Crystal & Space group & System & Method & Calculated band gap [eV] \\
\hline
V2W2B3C & Cm, monoclinic & - & r²SCAN & 0.0 \\
Rb2NaRhCl6 & P-3m1, trigonal & (11-20) facet, 10.4 Å slab & LDA & 1.3 \\